DFT results

At the r²SCAN+rVV10 shifted to the HSE06 gap level, K3H2I3 [No. 12] shows a long-wavelength limit of the optical refractive index n_∞ of 1.67, an optical permittivity ε_opt of 2.78, a refractive index at a wavelength of 589 nm of 1.70, a Δn(λ → ∞) of 0.028, a birefringence Δn at 589 nm of 0.030 and a ν_d of 27.
According to r²SCAN+rVV10, TlUBr6 [No. 9] has a Bader partial charge averaged over Tl sites of 0.73 e, a Bader partial charge averaged over U sites of 2.26 e and a Bader partial charge averaged over Br sites of -0.50 e.
According to r²SCAN+rVV10, Sr2SnS4 [No. 65] has a shear modulus of 25.9 GPa, a tensile modulus of 64.9 GPa, a Poisson's ratio ν of 0.26, a volumetric mass density of 3.49 g/cc, a bulk modulus of 44.0 GPa and a universal anisotropy of 0.38. As measured, Sr2SnS4 (orthorhombic) has a density of 3.66 g/cm³ (alternative orthorhombic cell, X-ray density).
At the r²SCAN+rVV10 level, GeTeCl [No. 2] shows an avg. Bader vol. (Ge) of 21.6 Å^3, an avg. Bader vol. (Te) of 34.7 Å^3 and an avg. Bader vol. (Cl) of 29.2 Å^3.
According to r²SCAN + SOC, Ba2NF [No. 141] has a spin splitting ΔE_VB of 0.00 meV, a VB spin-splitting coefficient α of 0.00 eV Å, a spin splitting of the conduction band of 0.00 meV and a SOC-induced spin-splitting parameter α (conduction band) of 0.00 eV Å.
At the DFT (r2SCAN) level, Mg2Ni4Ga3 [No. 64] shows an electronic density of states at the Fermi level N(E_F) of 0.45 per eV per atom.
At the r²SCAN + SOC level, NH4PO2N2H4 [P21/c] shows a spin splitting ΔE_VB of 0.00 meV, a VB spin-splitting coefficient α of 0.00 eV Å, a spin splitting of the conduction band of 0.00 meV and a SOC-induced spin-splitting parameter α (conduction band) of 0.00 eV Å.
According to DFT (r2SCAN), Rb2SrP2O6 [No. 12] has an E_form of -2.63 eV/atom.